{"formula": "orthorhombic CoNiSi2(010)", "sg": "Pmc21, No. 26", "case": "5.8-Å-thick slab", "xc": "PET-OMAD-S (machine-learned potential)", "surface energy per unit area [J m-2]": 3.3}
{"formula": "AlGaN2", "sg": "Pca21", "case": "(100) surface, 5.5 Å film", "xc": "PBEsol", "remark": "doubtful: it includes the strain energy of another functional's geometry", "surface energy per unit area [J m-2]": 1.9}
{"formula": "rhombohedral ordered ZrPtGe0.5Si0.5(11-20)", "sg": "R3m, No. 160", "case": "4.4-Å-thick slab", "xc": "PBE", "surface energy per unit area [J m-2]": 1.8}
{"formula": "monoclinic SnSi3CGe3(010)", "sg": "Cm, No. 8", "case": "9.5-Å-thick slab", "xc": "PBE", "surface energy per unit area [J m-2]": 0.7}
{"formula": "monoclinic VCo2NiSi2(010)", "sg": "P21/m, No. 11", "case": "5.3-Å-thick slab", "xc": "r²SCAN", "remark": "doubtful: it includes the strain energy of another functional's geometry", "surface energy per unit area [J m-2]": 2.6}
{"formula": "orthorhombic TiNiGe2(010)", "sg": "Pmn21, No. 31", "case": "11.5-Å-thick slab", "xc": "SevenNet-0 (machine-learned potential)", "surface energy per unit area [J m-2]": 1.1}
{"formula": "Heusler ZrCu2Al", "sg": "Fm-3m", "case": "(110) surface, 8.7 Å film", "xc": "EAM (force field)", "surface energy per unit area [J m-2]": 1.6}
{"formula": "tetragonal Ga3As2P(100)", "sg": "I-4m2, No. 119", "case": "6.0-Å-thick slab", "xc": "PBE", "surface energy per unit area [J m-2]": 0.7}
{"formula": "Ba2Li2CS", "sg": "P-6m2", "case": "(11-20) surface, 8.3 Å film", "xc": "MS2", "remark": "doubtful: it includes the strain energy of another functional's geometry", "surface energy per unit area [J m-2]": 0.5}
{"formula": "HfTiGe2", "sg": "Amm2", "case": "(010) surface, 3.8 Å film", "xc": "LDA", "remark": "doubtful: it includes the strain energy of another functional's geometry", "surface energy per unit area [J m-2]": 2.1}
{"formula": "arsenopyrite (iron sulfarsenide)", "case": "(010) slab, 8.4-Å-thick slab", "xc": "SevenNet-l3i5 (machine-learned potential)", "surface energy per unit area [J m-2]": 1.0}
{"formula": "Pb2SSe", "sg": "R-3m", "case": "(11-20) surface, 4.2 Å film", "xc": "r²SCAN", "remark": "doubtful: it includes the strain energy of another functional's geometry", "surface energy per unit area [J m-2]": 0.2}
{"formula": "B20 cobalt monosilicide(001)", "case": "6.7-Å-thick slab", "xc": "RPBE", "remark": "doubtful: it includes the strain energy of another functional's geometry", "surface energy per unit area [J m-2]": 1.7}
{"formula": "HfMoN2O2", "sg": "C2/m", "case": "(110) surface, 7.5 Å film", "xc": "PET-OMAD-S (machine-learned potential)", "remark": "doubtful: the cells may differ in a second way, such as a distortion that only some of them made, so their differences needn't come from the stated change", "surface energy per unit area [J m-2]": 0.5}
{"formula": "monoclinic Co4Pt2Ni(100)", "sg": "C2/m, No. 12", "case": "4.2-Å-thick slab", "xc": "optB88-vdW", "remark": "doubtful: it includes the strain energy of another functional's geometry", "surface energy per unit area [J m-2]": 2.4}
{"formula": "cubic Cu3Pt(111)", "sg": "Pm-3m, No. 221", "case": "8.6-Å-thick slab", "xc": "MEAM (force field)", "surface energy per unit area [J m-2]": 1.4}
{"formula": "monoclinic GeSiN2O(001)", "sg": "P21, No. 4", "case": "9.7-Å-thick slab", "xc": "MACE-MPA-0 (machine-learned potential)", "surface energy per unit area [J m-2]": 1.4}
{"formula": "rhombohedral ordered Hg0.2Zn0.8S(11-20)", "sg": "R3m, No. 160", "case": "3.8-Å-thick slab", "xc": "PBEsol+D3(BJ)", "remark": "doubtful: it includes the strain energy of another functional's geometry", "surface energy per unit area [J m-2]": 0.7}
{"formula": "CuAlO2", "sg": "Pna21", "case": "(100) surface, 5.2 Å film", "xc": "rigid-ion Morse (force field)", "surface energy per unit area [J m-2]": 2.1}
{"formula": "monoclinic WTiO4(001)", "sg": "P21/c, No. 14", "case": "7.4-Å-thick slab", "xc": "PBEsol", "surface energy per unit area [J m-2]": 1.4}
{"formula": "trigonal PtNiSi(11-20)", "sg": "P3m1, No. 156", "case": "5.8-Å-thick slab", "xc": "r2SCAN+rVV10", "remark": "doubtful: it includes the strain energy of another functional's geometry", "surface energy per unit area [J m-2]": 2.1}
{"formula": "ZrTa2", "sg": "I4/mmm", "case": "(100) surface, 8.4 Å film", "xc": "PET-MAD-S 1.6 (machine-learned potential)", "surface energy per unit area [J m-2]": 2.3}
{"formula": "cubic Mg3Bi(111)", "sg": "Pm-3m, No. 221", "case": "15.8-Å-thick slab", "xc": "PBEsol", "surface energy per unit area [J m-2]": 0.5}
{"formula": "orthorhombic In3PAsSb(100)", "sg": "Imm2, No. 44", "case": "6.5-Å-thick slab", "xc": "PET-OMat-S (machine-learned potential)", "surface energy per unit area [J m-2]": 0.4}
{"formula": "orthorhombic ordered In0.6Ga0.4As(100)", "sg": "Imm2, No. 44", "case": "6.3-Å-thick slab", "xc": "r²SCAN", "surface energy per unit area [J m-2]": 0.6}
{"formula": "orthorhombic hafnium dioxide(001)", "sg": "Pbca, No. 61", "case": "5.1-Å-thick slab", "xc": "PBE", "surface energy per unit area [J m-2]": 1.5}
{"formula": "orthorhombic calcium orthoplumbate(010)", "sg": "Pbam, No. 55", "case": "9.7-Å-thick slab", "xc": "SevenNet-0 (machine-learned potential)", "surface energy per unit area [J m-2]": 1.0}
{"formula": "rhombohedral TaNb2N3(10-10)", "sg": "R32, No. 155", "case": "8.9-Å-thick slab", "xc": "PET-MAD-S 1.6 (machine-learned potential)", "surface energy per unit area [J m-2]": 3.4}
{"formula": "nickeline (nickel arsenide)", "case": "(11-20) slab, 5.5-Å-thick slab", "xc": "SevenNet-0 (machine-learned potential)", "surface energy per unit area [J m-2]": 0.9}
{"formula": "hexagonal Mg3Sn(0001)", "sg": "P63/mmc, No. 194", "case": "5.1-Å-thick slab", "xc": "MACE-MPA-0 (machine-learned potential)", "surface energy per unit area [J m-2]": 0.5}
{"formula": "monoclinic TiGeSi(001)", "sg": "C2/c, No. 15", "case": "10.9-Å-thick slab", "xc": "r²SCAN", "surface energy per unit area [J m-2]": 1.8}
{"formula": "orthorhombic ordered Ge0.5Si0.5O2(110)", "sg": "C2221, No. 20", "case": "15.2-Å-thick slab", "xc": "RPBE", "remark": "doubtful: it includes the strain energy of another functional's geometry", "surface energy per unit area [J m-2]": 0.9}